r2SCAN meta-GGA predicts that a Zn atom (bonded to 4 O; 3.56 Å from the defect) at interstitial H (charge -1; as H on metal; nearest metals Zn at 1.6 Å, Zn at 1.6 Å, Ga at 3.0 Å, Zn at 3.5 Å and Zn at 3.6 Å) in non-crystalline Ga-Zn oxide of metal composition Ga:Zn = 1:2 (remark: not checked against measurements; a learned potential made the glass; usually not the lowest form at this charge; includes a lasting rearrangement of the glass; without the cell's charged background, about 0.2 eV higher per unit of positive charge; with the core hole its sign may differ) has an initial-state Zn 1s binding energy relative to the average for zinc in the defect-free film of -0.57 eV and a Zn 1s BE shift (initial state only, same atom, defective minus pristine) of -0.01 eV. r2SCAN meta-GGA gives a Zn atom (bonded to 3 O; to 4 O without the defect; 2.72 Å from the defect) at an O vacancy (charge +2; the missing O was bonded to 3 Ga and 1 Zn; nearest metals Ga at 2.4 Å, Ga at 2.4 Å, Ga at 2.5 Å, Zn at 2.7 Å and Zn at 3.0 Å) in non-crystalline Ga-Zn oxide of metal composition Ga:Zn = 2:1 (remark: not checked against measurements; a learned potential made the glass; includes a lasting rearrangement of the glass; without the cell's charged background, about 0.2 eV higher per unit of positive charge; with the core hole its sign may differ) an initial-state Zn 1s binding energy relative to the average for zinc in the defect-free film of 0.70 eV and a Zn 1s BE shift (initial state only, same atom, defective minus pristine) of 0.65 eV. r2SCAN meta-GGA predicts that a Zn atom (bonded to 3 O; to 4 O without the defect; 1.65 Å from the defect) at an O vacancy holding one H (charge -1; as H on metal; the missing O was bonded to 4 Zn; nearest metals Zn at 1.6 Å, Zn at 1.7 Å, Zn at 1.7 Å, Zn at 2.2 Å and Zn at 3.5 Å) in non-crystalline Ga-Zn oxide of metal composition Ga:Zn = 1:5 (remark: not checked against measurements; a learned potential made the glass; metals trap two of the electrons, and in HSE06 such forms are almost never as stable as charge +1; without the cell's charged background, about 0.2 eV higher per unit of positive charge; with the core hole its sign may differ) has an initial-state Zn 1s binding energy relative to the average for zinc in the defect-free film of 0.78 eV and a Zn 1s BE shift (initial state only, same atom, defective minus pristine) of 0.67 eV. r2SCAN meta-GGA predicts that a Zn atom (bonded to 4 O; 2.02 Å from the defect) at an O vacancy holding one H (charge +1; as H on metal; the missing O was bonded to 1 Ga and 3 Zn; nearest metals Ga at 1.7 Å, Zn at 2.0 Å, Zn at 2.1 Å, Zn at 2.6 Å and Zn at 3.4 Å) in a-In–Ga–Zn–O with cation ratio In:Ga:Zn = 1:3:6 (remark: not checked against measurements; a learned potential made the glass; without the cell's charged background, about 0.2 eV higher per unit of positive charge; with the core hole its sign may differ) has an initial-state Zn 1s binding energy relative to the average for zinc in the defect-free film of 0.62 eV and a Zn 1s BE shift (initial state only, same atom, defective minus pristine) of 0.39 eV. r2SCAN meta-GGA predicts that a Zn atom (bonded to 4 O; 3.35 Å from the defect) at an O vacancy holding two H (charge +2; as one H on metal and a hydroxyl; the missing O was bonded to 4 In; nearest metals In at 2.2 Å, In at 2.2 Å, In at 2.5 Å, Zn at 3.0 Å and In at 3.1 Å) in a-In–Ga–Zn–O with cation ratio In:Ga:Zn = 2:1:3 (remark: not checked against measurements; a learned potential made the glass; includes a lasting rearrangement of the glass; without the cell's charged background, about 0.2 eV higher per unit of positive charge; with the core hole its sign may differ) has an initial-state Zn 1s binding energy relative to the average for zinc in the defect-free film of 0.07 eV and a Zn 1s BE shift (initial state only, same atom, defective minus pristine) of 0.07 eV. r2SCAN meta-GGA predicts that a Zn atom (bonded to 4 O; 2.28 Å from the defect) at interstitial H (charge -1; as H on metal; nearest metals Zn at 1.7 Å, Zn at 1.8 Å, Zn at 2.3 Å, Zn at 2.4 Å and Zn at 2.7 Å) in non-crystalline Ga-Zn oxide of metal composition Ga:Zn = 1:1 (remark: not checked against measurements; a learned potential made the glass; usually not the lowest form at this charge; includes a lasting rearrangement of the glass; without the cell's charged background, about 0.2 eV higher per unit of positive charge; with the core hole its sign may differ) has an initial-state Zn 1s binding energy relative to the average for zinc in the defect-free film of -0.14 eV and a Zn 1s BE shift (initial state only, same atom, defective minus pristine) of -0.10 eV.